First-principles data

At the RPBE level, a (10-10)-oriented film of Nb2C (thickness ≈ 8 Å, V substituted for the outermost Nb) shows a magnetic moment per atom of 0.34 μB/atom.

According to revPBE, a 2D form of Ti3WTe6S2 has a magnetic moment per atom of 0.09 μB/atom.

According to PBEsol, the CoPd2Ni(110) surface (Pmm2) (d_slab = 6.4 Å) has a magnetic moment per atom of 0.85 μB/atom.

According to PBE, a (101)-oriented film of CuO (thickness ≈ 8 Å, S substituted for the outermost O) has a magnetic moment per atom of 0.05 μB/atom.

At the PBE level, CrFe4 (C2/m) (remark: doubtful) shows a magnetic moment per atom of 1.63 μB/atom.

At the r2SCAN level, a (010)-oriented film of FeNiB2 (film thickness ~7 Å, plane indexed on the ordered lattice, Co replacing the outermost Fe atoms) shows a magnetic moment per atom of 0.33 μB/atom.

According to PW91, the (010) surface of FeCoNi (Imm2) (8.7 Å film) has a magnetic moment per atom of 1.67 μB/atom.

At the PBE level, the (11-20) surface of CdMnTe2 (R3m) (9.2 Å film) (remark: not the ground state) shows a magnetic moment per atom of 1.25 μB/atom.

At the PBEsol level, the Ti2AgZn(110) surface (P4/mmm) (d_slab = 6.0 Å) shows a magnetic moment per atom of 0.07 μB/atom.

At the PBE level, a (111)-oriented film of MnPt3 (thickness ≈ 9 Å, Nb substituted for the outermost Mn) shows a magnetic moment per atom of 0.56 μB/atom.

According to PBEsol, the (110) surface of Fe4Ni (I4/m) (13.3 Å film) has a magnetic moment per atom of 2.25 μB/atom.

At the HSEsol level, La3VO6 (P-62m) shows a magnetic moment per atom of 0.20 μB/atom.